DFT results

TiO2 in I41/amd, anatase structure, in tension along [110], other stresses relaxed; r2SCAN; volume strain εV in tension at ε = 1%: 0.2 %; volume strain εV in tension at ε = 2.5%: 0.4 %; volume strain εV in tension at ε = 5%: 0.9 %
HfB₂ in P6/mmm, hexagonal, structure type AlB₂, shear plane (0001), shear direction [1-100], other σij = 0; r2SCAN; relative volume change at 1.4% shear strain: 0.0 %; relative volume change at 3.5% shear strain: 0.2 %; relative volume change at 7% shear strain: 0.6 %; relative volume change at 10.5% shear strain: 1.3 %; relative volume change at 14% shear strain: 2.3 %; relative volume change at 17.5% shear strain: 3.5 %
TaAl₃ in I4/mmm, tetragonal, D0₂₂, equal biaxial tensile strain within the (110) plane, zero stress along the plane normal; r2SCAN; change in volume when biaxially strained by 12%: 22.3 %
Ag3Sn in Pmmn, D0a structure, axes b < c < a, in tension along [100], other stresses relaxed; r2SCAN; volume strain εV in tension at ε = 10%: 2.0 %; volume strain εV in tension at ε = 12.5%: 1.9 %
ZrB2 in P6/mmm, AlB2-type structure, in tension along [0001], other stresses relaxed; r2SCAN; volume strain εV in tension at ε = 30%: 21.5 %; volume strain εV in tension at ε = 32.5%: 23.4 %; volume strain εV in tension at ε = 35%: 25.3 %; volume strain εV in tension at ε = 37.5%: 27.3 %
GaSb in F-43m, cubic, uniaxial tension along [111] superimposed on a constant hydrostatic pressure of 8 GPa, other stress components relaxed, stress and strain relative to the hydrostatic state; r2SCAN; volume strain εV in tension at ε = 1%: 0.5 %; volume strain εV in tension at ε = 2.5%: 1.2 %; volume strain εV in tension at ε = 5%: 2.5 %; volume strain εV in tension at ε = 7.5%: 3.8 %; volume strain εV in tension at ε = 10%: 5.3 %; volume strain εV in tension at ε = 12.5%: 6.7 %
ZnS in F-43m, cubic, under uniaxial tension along [100], all other stress components relaxed; r2SCAN; volume strain εV in tension at ε = 15%: 4.5 %; volume strain εV in tension at ε = 17.5%: 5.6 %; volume strain εV in tension at ε = 20%: 6.6 %; volume strain εV in tension at ε = 22.5%: 7.8 %; volume strain εV in tension at ε = 25%: 9.1 %; volume strain εV in tension at ε = 27.5%: 10.5 %
Mo3Al in Pm-3n, Cr3Si-type structure, in shear on (001) along [110], other stresses relaxed; r2SCAN; relative volume change at 21% shear strain: 1.8 %; relative volume change at 24.5% shear strain: 2.4 %; relative volume change at 28% shear strain: 3.1 %; relative volume change at 31.5% shear strain: 3.9 %; relative volume change at 35% shear strain: 4.8 %; relative volume change at 38.5% shear strain: 5.9 %